Computed values

crystal  space group  case  functional  remark  result
amorphous mixed oxide of indium, gallium and zinc in the atomic proportions 1:4:1  -  O atom (bonded to 3 Ga; 1.90 Å from the defect) at interstitial H (charge -1; as a hydroxyl; nearest metals Ga at 2.4 Å, Ga at 2.5 Å, Ga at 2.6 Å, Ga at 3.0 Å and In at 3.1 Å)  HSE06 on r2SCAN geometries  such values missed their lab check; a learned potential made the glass; metals trap two of the electrons, and in HSE06 such forms are almost never as stable as charge +1  ¹⁷O quadrupolar coupling constant C_Q 4.24 MHz
amorphous indium zinc oxide with an atomic In:Zn ratio of 5:1  -  In atom (bonded to 6 O; to 5 O without the defect; 3.32 Å from the defect) at an O vacancy holding two H (charge 0; as two H on metals; the missing O was bonded to 3 In; nearest metals In at 2.0 Å, In at 2.1 Å, In at 2.2 Å, In at 3.3 Å and Zn at 3.3 Å)  DFT (r2SCAN)  not checked against measurements; a learned potential made the glass; with the core hole its sign may differ  initial-state In 1s core-level binding energy shift relative to the In average in the defect-free film 0.32 eV; In 1s binding energy shift without final-state effects, relative to the same atom in the absence of the defect -0.12 eV
shorted metal-ferroelectric-metal structure of Pca2_1 HfO2(001) with Ti-terminated TiN(111) as top and bottom electrodes  -  8 cation planes thick, rock-salt TiN strained to fit the film, abrupt single-domain model, polarization counted from cubic fluorite, with 1/2 O removed and 1/2 N added for each outermost cation at its top interface, polarized toward the top interface  r2SCAN+rVV10  not checked against measurements; a band edge is near the Fermi level in r2SCAN+rVV10, so carriers may spill into the film  zero-field OOP polarization of the mid-film geometry (ref. cubic fluorite) 47.9 μC/cm2; electric displacement field at the center of the film 45.9 μC/cm2
one Cl atom replacing one O atom in amorphous In-Zn oxide (In:Zn atomic ratio 1:2)  -  averaged over sites  HSE06 (relaxed in HSE06)  a learned potential made the glass; not checked against measurements; the sites that gave a value needn't be typical; some of the neutral vacancies are shallow in r2SCAN, and may ionise in a larger cell  Fermi level, counted upwards from the conduction band minimum, at which the ion takes two electrons and parts into a neutral O vacancy and a distant ion (charge +1) 0.51 eV
amorphous Ga-Zn oxide (Ga:Zn = 1:1)  -  O atom (bonded to 2 Ga and 1 Zn; 2.47 Å from the defect) at an O vacancy holding two H (charge 0; as two H on metals; the missing O was bonded to 2 Ga and 1 Zn; nearest metals Ga at 1.8 Å, Ga at 1.9 Å, Zn at 2.4 Å, Zn at 2.6 Å and Ga at 3.4 Å)  DFT (r2SCAN)  not checked against measurements; a learned potential made the glass; includes a lasting rearrangement of the glass; with the core hole its sign may differ  initial-state O 1s core-level binding energy shift relative to the O average in the defect-free film -0.01 eV; O 1s binding energy shift without final-state effects, relative to the same atom in the absence of the defect -0.18 eV
amorphous In-Zn oxide (In:Zn = 2:1)  -  In atom (bonded to 6 O; 3.67 Å from the defect) at interstitial H (charge +1; as a hydroxyl; nearest metals In at 2.6 Å, In at 2.7 Å, In at 2.8 Å, In at 2.9 Å and In at 3.0 Å)  HSE06 on r2SCAN geometries  such values missed their lab check, which had only other elements; a learned potential made the glass  ¹¹⁵In C_Q 294 MHz
subsurface interstitial F beneath the Mo/Si-terminated tetragonal MoSi2(110) surface  -  most favorable subsurface site in the 2.15–4.3 Å depth range for the most weakly adsorbed atom at a coverage of 5.6 F atoms per nm² (3 per supercell), the rest left on the surface  rev-vdW-DF2  run without spin, though it may be magnetic; metastable, as a structure with a displaced host atom lies over 1 eV lower  perpendicular height of fluorine measured from the outermost atoms of the clean surface -2.78 Å; distance from the fluorine atom to its nearest silicon neighbor 1.91 Å; distance from the fluorine atom to its nearest molybdenum neighbor 2.15 Å; d(F–F) to the nearest other atom of the adlayer 5.37 Å; q_Bader(F) -0.88 e
unsupported (0001) film of hexagonal (P-3m1) La2O3, 4 cation layers thick  -  planes indexed in a 3.9 × 3.9 × 6.1 Å lattice, (2×2) surface mesh, loading of 5 HF/53 Å² on each face  PBEsol on r2SCAN+rVV10 geometries  not checked against measurements; the film left that phase as it relaxed, and what it became depends on the search; the phase may yet survive in DFT; sensitive to the arrangement of H  abs. face-to-face vacuum-level offset 0.00 eV
a-HfSiO4  -  reaction Hf-O + H2S → Hf-SH + H-O of one molecule with one Hf-O bond, representative Hf–O bond of 2.07 Å, attacked Hf 6-coordinated by O, leaving O bonded to 1 Si and 2 Hf at 100° and 141° to the bond, reactant complex with the molecule alongside  r2SCAN+rVV10  a learned potential made the glass  partial charge of the attacked hafnium from Bader analysis 2.67 e; Bader charge on the leaving O atom -1.44 e; net Bader charge on the reacting molecule's S 0.16 e; Bader charge on the transferred H atom -0.08 e
rock-salt AlN co-doped with 4.17 at.% Ca and 4.17 at.% Ge (cation basis)  -  stress-free, Al44Ca2Ge2N48 SQS supercell, one configuration  DFT-LDA  the same calculation in HSE06 missed its lab check  computed bandgap (counting any defect levels) 2.87 eV
ferroelectric NbLiO3  -  point defect Y_Nb  DFT (r2SCAN)  this charge state isn't settled  QTAIM charge of the Y atom with the defect in the +4 charge state 2.27 e; QTAIM charge of the Y atom with the defect in the +2 charge state 2.25 e
monoclinic HfO2  P21/c  Y on Hf's site next to interstitial F, charge -2, atom: F with 2 Hf at 2.18 to 2.26 Å, 7 O at 2.32 to 2.78 Å and 1 Y at 2.43 Å, part of the defect  r2SCAN ΔSCF  such values missed their lab check, which had only other elements  F 1s BE shift referenced to the fluorine-on-oxygen defect with charge +1 -2.26 eV; initial-state F 1s binding-energy shift with respect to the F_O defect with charge +1 -2.14 eV; final-state contribution to the F 1s core-level shift relative to F on the O site in charge state +1 -0.12 eV
m-ZrO2  -  point defect Ir_Zr, charge -2, spin 1/2, about C1 symmetry, nucleus: O with 3 Zr at 2.05 to 2.14 Å, 3.11 Å from the atom with the most spin  r2SCAN on HSE06 geometries  this charge is never the stable one  C_Q(¹⁷O) -0.82 MHz; spin density integrated over the atom's Voronoi cell 0.005 electrons
NaCl-type ZnO with La on 8.33% of cation sites, compensated by 4.17% cation-site vacancies  -  stress-free, Zn42La4O48 SQS supercell, one configuration  r2SCAN+rVV10  -  Bader charge of Zn (average) 1.32 e; Bader charge of La (average) 2.08 e; Bader charge of O (average) -1.32 e
rhombohedral TiZrPb2O6  R3m  point defect Pd_i  hybrid DFT (HSE06)  a lower state may be missing; less sure for a partly filled d or f shell; the host's gap is unsure; this method missed its lab check  (+1/+2) defect level above the top of the valence band 2.14 eV; (+1/+2) defect level below the bottom of the conduction band 1.77 eV; (0/+1) defect level above the top of the valence band 2.56 eV; (0/+1) defect level below the bottom of the conduction band 1.36 eV
amorphous In-Ga-Zn oxide (In:Ga:Zn = 1:3:6)  -  O atom (bonded to 1 In, 1 Ga and 2 Zn; 3.52 Å from the defect) (the higher in shift of 2 such) at interstitial H (charge +1; as a hydroxyl; nearest metals Ga at 2.4 Å, Ga at 2.5 Å, Zn at 2.8 Å, In at 3.4 Å and Zn at 3.5 Å)  DFT (r2SCAN)  not checked against measurements; a learned potential made the glass; without the cell's charged background, about 0.2 eV higher per unit of positive charge; with the core hole its sign may differ  initial-state O 1s core-level binding energy shift relative to the O average in the defect-free film 0.66 eV; O 1s binding energy shift without final-state effects, relative to the same atom in the absence of the defect 0.25 eV
gaseous RhO2  -  name: rhodium dioxide  binary-encounter-Bethe (BEB) theory on G0W0 levels//ωB97X-D3(BJ)  not checked against measurements  maximum total electron-impact ionization cross section 8.14 Å²; energy of the electron-impact ionisation cross-section maximum 92 eV
MoCl4* → MoCl3* + Cl* on Mo(110) precovered with 10.7 CO/nm²  -  1.12 nm² surface supercell  optB88-vdW//rev-vdW-DF2  the same calculation in rev-vdW-DF2 missed its lab check on clean surfaces' barriers; it may split as it lands; a ligand has nearly left the adsorbed molecule; the saddle has no imaginary mode on a rigid slab  forward activation barrier from the adsorbed reactant 0.70 eV
wurtzite ZnO  P63mc  N on O's site next to S on O's site, charge +2, spin 1/2, about C1 symmetry, nucleus: Zn with 2 O at 1.85 to 1.86 Å, 1 N at 2.07 Å and 1 S at 2.38 Å, 2.07 Å from the atom with the most spin  hybrid DFT (HSE06)  the isotropic part lacks core polarization  ⁶⁷Zn A-tensor principal value closest to zero 2.53 MHz; intermediate-magnitude principal value of the ⁶⁷Zn hyperfine tensor -12.2 MHz; ⁶⁷Zn principal hyperfine coupling constant (largest in magnitude) -16.3 MHz
hexagonal NbB2  P6/mmm  Si diffusion by exchange with a vacancy, substituting for Nb, as a complex with a vacant Nb site  PBEsol on r2SCAN geometries  not checked against measurements; a structure wasn't relaxed in its final electronic state  binding energy of the solute–vacancy pair (positive values mean binding) 0.35 eV
cubic HfC  Fm-3m  In diffusion by exchange with a vacancy, at a Hf lattice site with a paired Hf vacancy, rich limits bounded by the pure elements or by spontaneously forming vacancies, no competing compounds included  PBEsol on r2SCAN geometries  the same calculation in r2SCAN missed its lab check; a lower resting form isn't counted; a lower path may be missing; diffusion in real samples may be far faster  diffusion activation energy at the equilibrium vacancy concentration under Hf-rich conditions 11.23 eV; diffusion activation energy at the equilibrium vacancy concentration under C-rich conditions 10.01 eV
amorphous Ga-Zn oxide (Ga:Zn = 1:5)  -  O atom (bonded to 4 Zn; 3.09 Å from the defect) at an O vacancy (charge 0; the missing O was bonded to 4 Zn; nearest metals Zn at 1.6 Å, Zn at 1.7 Å, Zn at 1.7 Å, Zn at 2.0 Å and Zn at 3.1 Å)  LAK on r2SCAN geometries  such values missed their lab check; a learned potential made the glass  ¹⁷O quadrupolar coupling constant C_Q 1.53 MHz
a-Sc2O3  -  one N2 molecule, at one cell's bottleneck, in a ring of 4 Sc and 4 O atoms, centred 1.6 Å from the nearest atom of the undisturbed glass, closest contact N to O 2.10 Å, at the transition state  r2SCAN+rVV10  a learned potential made the glass; bonds of the glass change; for the intact gas, which may also react with the glass; a lower path may be missing  overall charge on the molecule by Bader partitioning -0.30 e; length of the intramolecular bond (r_intra) 1.137 Å; displacement of the most displaced atom of the amorphous host 0.77 Å; strain energy E_strain of the host glass 2.70 eV
bare alpha-Al2O3(0001)  -  reaction Al* + B(CH3)3(g) → [1 B in Al's place]* + Al(CH3)3(g) at a top Al atom (originally bonded to 3 O), surface unit cell of 1.37 nm²  ωB97M-V//r2SCAN+rVV10  not checked against measurements  conversion-step reaction energy (negative = exothermic) 0.84 eV
AlN  -  Zr_Al-Va_N, charge -1, spin 1/2, about Cs symmetry, nucleus: Al with 4 N at 1.87 to 1.90 Å, 3.32 Å from the atom with the most spin, mean of 2 alike  DD-PBE0 on HSE06 geometries  -  e²qQ/h of ²⁷Al 1.96 MHz; spin density integrated over the atom's Voronoi cell 0.002 electrons
hydroxylated (101) surface of α-cristobalite SiO2, 4.9 OH nm⁻², all single silanols  -  reaction O-WCl4* + N2H4 → O-WCl3(NHNH2)* + HCl (co-reactant's ligand exchange; following O-H* + WCl5 → O-WCl4* + HCl; the grafted W is bonded to one O and one OH of the surface), surface cell area 1.63 nm²  r2SCAN+rVV10  other bonds change too  difference in zero-point energy between the separated products and the separated reactants (products minus reactants) -0.13 eV
polar tetragonal (P4mm) PbZr0.5Ti0.5O3(001) slab between the (001) faces of two short-circuited copper electrodes  -  16 cation planes thick, ending in (Zr,Ti)O2 below and PbO above, ordered alloy, fcc Cu strained to fit the film, single domain, polarized toward the top interface  HSE06 band edges on the r2SCAN+rVV10 line-up  this method missed its lab check  conduction-band offset from the electrode Fermi level (P away from the interface) 1.71 eV; Schottky barrier for electrons Φ_Bn (P toward the contact) 1.23 eV; φ_Bp at the interface where P points from the electrode into the film 1.83 eV; hole Schottky barrier height with polarization pointing toward the interface 2.31 eV
amorphous indium zinc oxide with an atomic In:Zn ratio of 1:1  -  In atom (neighbours O at 2.11, 2.15, 2.26 and 2.28 Å; H at 1.76 Å; nearest metal Zn at 3.00 Å; 1.76 Å from the defect) at an O vacancy with one H 4.2 Å away (charge +1; as H on metal; the missing O was bonded to 3 In and 1 Zn; the metals nearest to the vacant site are In at 2.0 Å, In at 2.3 Å, In at 2.5 Å, Zn at 2.6 Å and Zn at 2.6 Å)  LAK on r2SCAN geometries  such values missed their lab check, which had only other elements; a learned potential made the glass  ¹¹⁵In C_Q -256 MHz; asymmetry parameter of the nuclear quadrupole interaction 0.52
1T-HfS2  P-3m1  point defect Bi_S  hybrid DFT (HSE06)  spin-orbit coupling matters here, and is left out; a charge may not be stable; not checked against measurements  (+3/+4) defect level above the top of the valence band 0.49 eV; (+3/+4) defect level below the bottom of the conduction band 1.38 eV; (0/+1) defect level above the top of the valence band 1.26 eV; (0/+1) defect level below the bottom of the conduction band 0.61 eV; (-1/0) defect level above the top of the valence band 1.35 eV; (-1/0) defect level below the bottom of the conduction band 0.51 eV
amorphous InGaZnO4 with a surface OH density of 6.9 nm⁻²  -  band of the bend of OH bonded to Ga (the higher in wavenumber of 2 such; one mode per cell) at the reacting site before the step O-ZrCl3* + H2O → O-ZrCl2(OH)* + HCl (earlier: ZrCl4 binds at O-H and loses Cl as HCl), 1.2 nm² supercell  r2SCAN+rVV10  not checked against measurements; one small patch, and a learned potential made the glass; other bonds also changed, which the equation doesn't show  integrated IR absorption intensity per cell, polarised along the surface normal 5.2 km/mol
3C-SiC  -  point defect F_C, spin state with total moment 1 μB for defect charge +2 and 0 μB for defect charge +1  HISS  such values missed their lab check  reorganisation energy λ for q = +2, starting at the q = +1 equilibrium geometry 1.19 eV; reorganisation energy λ for q = +1, starting at the q = +2 equilibrium geometry 0.61 eV
loss of one H from adsorbed AlH3(N(CH3)3) to adsorbed AlH2(N(CH3)3) plus adsorbed H on the Rh(111) surface precovered with 11.9 Al per nm²  -  1.01 nm² surface supercell  harmonic transition-state theory on r2SCAN+rVV10//rev-vdW-DF2  the same calculation in rev-vdW-DF2 missed its lab check on clean surfaces' barriers; the barrier may be too high, as the path starts above the reactants' lowest state; the surface itself rearranges; the layer rearranges into a higher form than its reference, and a lower one may exist; the search may have missed a lower arrangement of the layer; the slab's lower magnetic state isn't used; may be too fast, as any rise to the separated fragments isn't counted  log10 of the forward rate coefficient in s⁻¹ at 200 °C 12.1; log10 of the forward rate coefficient in s⁻¹ at 300 °C 12.3; log10 of the forward rate coefficient in s⁻¹ at 400 °C 12.4; log10 of the reaction probability per gas-surface collision at 300 °C 0.0